DFT results

When NiAs-type SnIr is calculated with SG4, the electronic DOS in a window of about ±0.2 eV centered on the Fermi energy is 0.398 states/eV per atom and the mean Fermi speed is 7.721 10⁵ m/s.

We ran r²SCAN on Co$_2$Zr$_2$Sc$_3$ in C2/m, No. 12 (at 12 GPa) and found that its average volume per atom is 17 A^3/atom.

We ran PET-OMat-S (machine-learned potential) on RhCo$_2$Fe in I4/mmm, No. 139 (remark: without LO-TO splitting) and found that its highest phonon wavenumber at q = 0 (without LO–TO splitting) is 243 cm-1.

When orthorhombic palladium monogermanide (at 5 GPa) is calculated with vdW-DF, the electronic DOS in a window of about ±0.2 eV centered on the Fermi energy is 0.240 states/eV per atom.

We ran GGA-PBEsol on TiMg$_6$O$_8$ in Fm-3m, No. 225 and found that its average volume per atom is 10 A^3/atom.

We ran r²SCAN on MnCd$_3$S$_3$Se in P4/mmm, No. 123 (remark: not the ground state) and found that its R(589 nm) is 26.36 %, its 589 nm refractive index is 3.108, its 193 nm refractive index is 1.491 and its k (193 nm) is 1.924.

When HfZrSe2Te2 in P-3m1 (+1% biaxial strain in the (0001) plane, other dimensions held) is calculated with vdW-DF-cx, the electronic DOS in a window of about ±0.4 eV centered on the Fermi energy is 0.225 states/eV per atom.

When CuCNSe in P6$_3$mc, No. 186 (at the lattice parameters of CuCNS) is calculated with r²SCAN, the mean nearest-neighbour (NN) spacing is 1.485 Å and the average Se-site bond length (first coordination sphere) is 1.790 Å.